Calculated properties

According to transition-state theory on r2SCAN+rVV10 (no better than guessing on published processes), the initial uptake of tricarbonyl(cycloheptatriene)molybdenum after the inhibitor butylphosphonic acid (100 Pa; a full layer wherever it stays) on adsorbate-free TiN(100) paired with non-crystalline SiO2 bearing 4.1 OH per square nanometre (precursor supplied at 10 Pa) (remark: this method missed its lab check on sticking probabilities; first steps on ideal surfaces, not a film's selectivity; one patch of a glass that a learned potential made; the slab has a lower form; this approach missed its lab check on selectivity; uptake on SiO2 is rough; uptake on TiN(100) is rough) has a log₁₀ of the uptake selectivity ratio, TiN(100) over SiO2, at 150 °C of -87.6, a log₁₀ of the uptake selectivity ratio, TiN(100) over SiO2, at 250 °C of -71.5 and a log₁₀ of the uptake selectivity ratio, TiN(100) over SiO2, at 350 °C of -60.5.